LiTa5Ru6 [Immm], (323) surface / r2SCAN meta-GGA / work function: 3.98 eV
CuNiSc (1 0 3) surface [Imma], no spin / r2SCAN meta-GGA / work function: 3.82 eV
Co₃Mg₂Si (0001) surface [P6₃/mmc] / r2SCAN meta-GGA / work function: 3.68 eV
CrCuO₄ (1 1 1) surface [Cmcm] / DFT (PBEsol) / work function: 6.90 eV
Ti₄N (1 0 0) surface [C2/m] / r2SCAN meta-GGA / work function: 4.59 eV
MoCrO₄ (0 1 0) surface [Cmmm] / r2SCAN meta-GGA / work function: 5.15 eV
IrFe₅ (1 0 1) surface [Cmmm] / r2SCAN meta-GGA / work function: 3.95 eV
SnAuTi₆ (1 1 1) surface [Pm3̄] / r2SCAN meta-GGA / work function: 3.69 eV
ScPtSi [Pnma], (101) surface / r2SCAN meta-GGA / work function: 3.55 eV
Pd₄CaSi₂ (1 0 0) surface [P4₂/mnm] / r2SCAN meta-GGA / work function: 3.15 eV
MoTaN₂ (1 0 1) surface [Pmmn] / r2SCAN meta-GGA / work function: 4.24 eV
Cu₂MgY₂ (2 1 1) surface [P4/mbm] / r2SCAN meta-GGA / work function: 3.33 eV